First-principles data

crystal & space group & theory & result \\
\hline
TiSiC$_{2}$ & #31 & r²SCAN & lattice parameter a 3.175 angstrom; unit-cell edge length b 6.584 angstrom; unit-cell edge length c 4.471 angstrom; theoretical density 3.552 g/cm^3; average nearest-neighbor distance ⟨d$_{NN}$⟩ 1.927 angstrom \\
LaBiO2Te & I4mm & r²SCAN & lattice parameter a 4.070 angstrom; unit-cell edge length c 12.87 angstrom; theoretical density 7.904 g/cm^3; average nearest-neighbor distance ⟨d$_{NN}$⟩ 2.572 angstrom \\